amorphous form of InGaZnO$_4$, O atom (bonded to 1 Ga and 2 Zn; 3.78 Å from the defect) at an O vacancy holding two H (charge +2; as one H on metal and a hydroxyl; the missing O was bonded to 3 In; nearest metals In at 2.0 Å, In at 2.1 Å, In at 2.3 Å, Zn at 3.1 Å and In at 3.2 Å) by HSE06 on r2SCAN geometries (remark: such values missed their lab check; a learned potential made the glass) => quadrupole coupling C_Q of ¹⁷O 4.79 MHz